According to AM05, V6Mo3Mn2Cr (space group Cmmm) (remark: doubtful: it includes the strain energy of another functional's geometry) has a ΔE_mix vs. P4/mmm V2MoCr and P4/mmm V2MoMn of -6.800 meV/atom.

At the AM05 level, Cr2MnMo3V6 (space group Cmmm) (remark: doubtful: it includes the strain energy of another functional's geometry) shows a ΔE_mix vs. P4/mmm V2MoCr and P4/mmm V2MoMn of -6.391 meV/atom.